First-principles data

Q: What does HSE06 give for ZrNaS₂ (11-20) in R-3m, #166 (9.1 Å film)?
A: The workfunction is 3.05 eV.